Computed values

Within scalar-relativistic PBE0, an isolated pair of neutral Fe and Pb atoms (lowest electronic state found, relative to the separate atoms) (remark: not checked against measurements) is found to have an interaction energy (0.35 Å apart) of 7637.5 eV, an interaction energy (0.4 Å apart) of 5213.6 eV, an interaction energy (0.45 Å apart) of 3686.8 eV, an interaction energy (0.5 Å apart) of 2669.7 eV, an interaction energy (0.6 Å apart) of 1434.7 eV and an interaction energy (0.7 Å apart) of 801.9 eV.